a mean-field microkinetic model on rev-vdW-DF2 (worse than guessing on published processes) run on thermal ALD of W on W(110) from WBr5, then HCHO, doses: 10 Pa for 2 s then 100 Pa for 10 s, with 5 s purges (remark: this model missed its lab check; saturation is unsure, as dense layers rebuild the surface; no growth of W, with solid C favoured; that may be false, as this functional puts deposition too far uphill) finished: net W loading per cycle at T = 100 °C = 0.00 atoms/nm², net W loading per cycle at T = 200 °C = 0.00 atoms/nm², net W loading per cycle at T = 300 °C = 0.00 atoms/nm²